Simulation summary

| crystal | symmetry | case | method | result |
|---|---|---|---|---|
| WScN3 | R3c | - | HSE06 | electronic permittivity 9.94; refractive index 3.15; birefringence 0.475; reflectance below the gap 0.269; electronic polarisability 10.3 Å³ per formula unit |
| Mn2La2O3Se2 | I4/mmm | at 300 K | r²SCAN | median free path (heat carriers) 4.1 nm; median speed (heat carriers) 2.6 km/s; median lifetime (heat carriers) 2.2 ps |
| strontium fluoroberyllate (SrBeF4) | P21/c | at 300 K | r²SCAN | lattice thermal conductivity within one 100 nm grain (a) 1.2 W/(m K); lattice thermal conductivity within one 100 nm grain (b) 1.2 W/(m K); lattice thermal conductivity within one 100 nm grain (c) 1.2 W/(m K) |
| In3Y9N2 | P-3m1 | - | r²SCAN | net magnetic moment 0.13 μB/atom |
| BeAg2GeSe4 | I-4 | at 300 K | r²SCAN | lattice thermal conductivity 0.80 W/(m K); isotopically pure lattice thermal conductivity 0.81 W/(m K); lattice thermal conductivity in 100 nm grains 0.65 W/(m K); lattice thermal diffusivity 0.48 mm²/s; isochoric heat capacity 1.66 MJ/(m³ K); heat capacity weighted anharmonic linewidth percent of frequency 4.7 |
| Mg30NiCoO32 | P4/mmm | - | r2SCAN+U and HSE06 | static dielectric constant 9.8 |
| thorite (thorium silicate) | - | - | r²SCAN | vibrational free energy (50 K) 79 meV/atom; vibrational free energy (100 K) 78 meV/atom; vibrational free energy (200 K) 70 meV/atom; vibrational free energy (298 K) 55 meV/atom; vibrational free energy (600 K) -25 meV/atom; vibrational free energy (1000 K) -183 meV/atom |
| CrBaAsO6 | P312 | at 300 K | r2SCAN+U | median free path (heat carriers) 19 nm; median speed (heat carriers) 2.9 km/s; median lifetime (heat carriers) 8.0 ps |
| YWN3 | Ama2 | - | r²SCAN | static dielectric constant 20.5 |
| BaHf(BO3)2 | R-3c | at 300 K | r²SCAN | lattice thermal conductivity (a) 2.3 W/(m K); lattice thermal conductivity (b) 2.3 W/(m K); lattice thermal conductivity (c) 1.5 W/(m K) |
| Mg3ZnTe4 | P-43m | electrons | HSE06 + SOC | highest power factor over relaxation time (with a coefficient of at least 100 microvolt per K, 900 K) 17 ×10¹⁰ W/(m K² s) |
| ordered Ga1.75Al0.25O3 | P-1 | at 600 K | r²SCAN | lattice thermal conductivity 6.4 W/(m K); isotopically pure lattice thermal conductivity 6.5 W/(m K); lattice thermal conductivity in 100 nm grains 4.6 W/(m K); lattice thermal diffusivity 1.8 mm²/s; isochoric heat capacity 3.65 MJ/(m³ K); heat capacity weighted anharmonic linewidth percent of frequency 2.8 |